Computed values

With BLYP, we obtain for the (11-20) surface of CaSnO3 in R-3 (11.0 Å film) an electron affinity of 3.4 eV.